Calculated properties

DFT-LDA predicts that HfSnS2Se2 (Cm, #8) (remark: doubtful: it includes the strain energy of another functional's geometry) has a formation energy of -0.90 eV per atom.

DFT-LDA predicts that In2AlP2Sb (P3m1, #156) (remark: doubtful: it includes the strain energy of another functional's geometry) has a formation energy of -0.17 eV per atom.